Y2CoNi3P4 (yttrium cobalt nickel phosphide) in P-4m2 was studied in DFT-r2SCAN, where its shortest Ni–P distance equals 2.24 angstrom, its shortest Co–P distance equals 2.31 angstrom and its shortest Y–P distance equals 2.99 angstrom.